First-principles data

rhombohedral AlLaO3 (R-3c), nitrogen at the oxygen position paired with strontium at the lanthanum position
functional: PBE0
metastable (0/-1) thermodynamic transition level above the valence band edge: 1.88 eV